Compound & Space group & Case & Theory & Remark & Result \\
\hline
ruthenium (Ru) & P6$_3$/mmc, hexagonal & substitutional-interstitial Ti-O pair (Ti on the Ru site), 96-site supercell & RPBE on rescaled r2SCAN geometries & not checked against measurements & binding energy (of the most stable configuration found, positive if they attract) 0.984 eV \\
molybdenum (Mo) & Im$\bar{3}$m, cubic & substitutional-interstitial Al-B pair (Al on the Mo site), 108-site supercell, 4.77 Å apart, sharing 1 host neighbour, B beside 6 Mo & PBEsol on rescaled r2SCAN geometries & not checked against measurements; too high if a lone guest has a lower form; the interaction reaches far, so further shells and periodic images may matter & binding energy (positive if they attract) 0.342 eV \\